Computed values

tetragonal LaC2 (I4/mmm), +1.6% uniaxial strain along [001]; WC; density of states within about 0.2 eV of the Fermi level: 0.335 states/eV per atom; mean Fermi velocity: 7.463 10⁵ m/s; energy relative to the unstrained cell: 4.800 meV/atom; uniaxial stress, positive in tension: 5.613 GPa
BaFe2ZrO6 (P4/mmm); rigid-ion Morse (force field); volume: 11.5 Å³ per atom
Be5Zn (P6/mmm); vdW-DF-cx (remark: doubtful: the result may have an error that comes from the set-up or the analysis); shear modulus (Hill average): 145.9 GPa; Young's modulus (Hill average): 344.6 GPa; elastic constant C11: 299.9 GPa; elastic constant C12: 91.94 GPa; elastic constant C13: 106.3 GPa; elastic constant C33: 436.9 GPa
C15 YAl₂; PET-OMAD-S (machine-learned potential); lowest optical phonon at the zone centre (negative if imaginary): 146.7 cm⁻¹